First-principles data

According to r2SCAN, a (1 0 0)-oriented Al2MoTi surface (space group #44) (12.2 Å slab) has a DOS near E_F (about ±0.2 eV) of 0.700 states/eV per atom. At the PBEsol level, a (1 0 0)-oriented SnPd2Sc2 surface (space group #127) (15.0 Å slab) shows a DOS near E_F (about ±0.2 eV) of 0.528 states/eV per atom. According to HSE12s, Pt7MnSi2 (space group #139) (remark: not the ground state) has a DOS near E_F (about ±0.2 eV) of 0.328 states/eV per atom, a DOS spin polarization near E_F of -16.59 % and a highest spin magnetic moment among all atomic sites of 4.553 Bohr magnetons. According to r2SCAN+SOC, a (1 1 0)-oriented Mo5W4 surface (space group #139) (13.3 Å slab) has a DOS near E_F (about ±0.2 eV) of 0.614 states/eV per atom. At the HSE06 level, the (001) surface of LaRuIn4 (space group Pmma) (7.4 Å film) shows a DOS near E_F (about ±0.2 eV) of 0.599 states/eV per atom. At the MS-B86bl level, a (110)-cut slab of CdLi2Sb (≈7 Å thick, Cd → Tl substitution at the outermost Cd sites) shows a DOS near E_F (about ±0.2 eV) of 0.117 states/eV per atom. According to PBEsol, a (11-20)-cut slab of CoAuIn2Sb2 (approximately 9 Å thick, indexed in the ordered unit cell, with Ga on the outermost In sites) has a DOS near E_F (about ±0.2 eV) of 0.550 states/eV per atom. According to r2SCAN+rVV10, a 2D slab of IrLi2Cl6 (space group #148) (1 layer thick) has a DOS near E_F (about ±0.2 eV) of 0.426 states/eV per atom, a DOS spin polarization near E_F of -90.80 % and a highest spin magnetic moment among all atomic sites of 0.598 Bohr magnetons. At the HSE12s level, TiNbVIr (space group F-43m) shows a DOS near E_F (about ±0.2 eV) of 0.641 states/eV per atom and an average band velocity magnitude at E_F of 4.491 10⁵ m/s. At the HSE06 level, a (0001)-oriented hcp Sn surface (space group #194) (10.7 Å slab) shows a DOS near E_F (about ±0.2 eV) of 0.494 states/eV per atom. At the mBEEF level, a (1 1 0)-oriented W3Ti surface (space group #225) (11.1 Å slab) shows a DOS near E_F (about ±0.2 eV) of 0.851 states/eV per atom. At the PBEsol level, a (1 1 0)-oriented Pt4Sc5Mg surface (space group #123) (9.4 Å slab) (remark: doubtful) shows a DOS near E_F (about ±0.2 eV) of 0.784 states/eV per atom.